Computed values

| compound | symmetry | case | functional | remark | result | observed |
|---|---|---|---|---|---|---|
| zirconium chromium silicide (Zr9Cr4Si) | P6_3/mmc | - | DFT-PBE | - | net moment 0.00 μB per atom | - |
| GeS | - | sheet, on the lattice of GeSe | DFT-HSE06 | - | computed band gap 2.41 eV | - |
| ZrPtAs2Br2 | Pm | in the unit cell of ZrPtP2Br2 | r2SCAN+rVV10 | doubtful | density of states within about 0.2 eV of the Fermi level 0.238 states/eV per atom | - |
| 2H-SnS2 | P-3m1 | +2% uniaxial strain along [1-100] | PBE+D3(BJ) | - | lattice constant a 3.719 Å; lattice constant c 5.756 Å; density 4.457 g/cm³; mean distance to the nearest neighbour 2.581 Å; shortest distance from S to its first shell of neighbours 2.581 Å; longest distance from S to its first shell of neighbours 2.610 Å | unstrained SnS2 (CdI2 type, P-3m1): a = 3.646, c = 5.88 Å; unstrained SnS2 (hexagonal, P-3m1): density = 4.51 g/cm³ |
| V-Mn-Sn compound V3Mn3Sn2 | Amm2 | +1.6% (001) biaxial strain | DFT-PBEsol | - | net moment 0.37 μB per atom | - |
| strontium tin hafnium oxide (Sr2SnHfO6) | P4/mmm | - | DFT-PBE | - | volume 14.1 Å³ per atom | - |
| antifluorite dirubidium selenide | Fm-3m | - | PBE0@PBE | - | computed smallest direct gap 3.604 eV | - |
| palladium zinc phosphide (PdZnP4) | Pc | uniaxial [001] strain of -2% | DFT-PBEsol | - | mean electron mass 0.30 electron masses | - |
| La-Li compound LaLi | Pm-3m | - | DFT (LDA) | without LO-TO splitting | top optical phonon 320 cm⁻¹ | - |
| Co2Ni2As3P | Pmm2 | at 20 GPa | SevenNet-0 (machine-learned potential) | doubtful: it relaxed to a cell whose proportions differ from the given one's by over 8% | volume 12.3 Å³ per atom | - |
| Hf-Nb compound Hf2Nb3 | Fmmm | +0.75% (100) biaxial strain | MS2 | - | computed band gap 0.00 eV | - |
| ordered K0.5Li0.5NbO3 | R3 | - | MACE-MPA-0 (machine-learned potential) | - | elastic constant C44 17.81 GPa; Poisson's ratio (Hill average) 0.262; longitudinal speed of sound in a polycrystal 4.946 km/s; transverse speed of sound in a polycrystal 2.807 km/s; elastic Debye temperature 375.9 K | - |
| manganese ruthenium platinum antimonide (Mn2RuPtSb2) | Pmn2_1 | - | DFT-r2SCAN | - | net moment 1.27 μB per atom | - |
| TaVSi4 | C222 | - | DFT-PBE | doubtful: it includes the strain energy of another functional's geometry | energy of formation -0.44 eV per atom | - |
| cadmium tin bromide (CdSnBr4) | C2/m | in the unit cell of CdSnCl4 | rev-vdW-DF2 | - | mean distance to the nearest neighbour 2.783 Å; mean distance from the Br site to its 3 nearest neighbours 2.843 Å | - |
| ordered Si0.5Ge0.5 | P3m1 | +1% (0001) biaxial strain | Tersoff (force field) | - | lowest optical phonon at the zone centre (negative if imaginary) 76.66 cm⁻¹ | - |